Calculated properties

crystal; symmetry; case; functional; remark; result
zinc-blende gallium arsenide; F-43m; S-on-As substitution adjacent to an interstitial H atom, overall spin moment 0 μB when the defect charge is +2, 1 μB when it is +1, metastable arrangement when it is +2; HSE; "one charge is never the lowest (negative U); the pair isn't bound at some charges; such energies were too low in their lab check"; "vertical emission energy if radiative (electron capture at charge +2) 0.22 eV; vertical photoionization energy (hole release from charge +2) 1.13 eV"
wurtzite AlN; P63mc; Li on Al's site, net spin 2 μB at charge 0 and 1 μB at charge -1; r²SCAN; such energies were too low in their lab check; "vertical emission energy if radiative (electron capture at charge 0) 3.75 eV; vertical photoionization energy (electron release from charge -1) 4.71 eV; vertical emission energy if radiative (hole capture at charge -1) 0.20 eV; vertical photoionization energy (hole release from charge 0) 1.16 eV"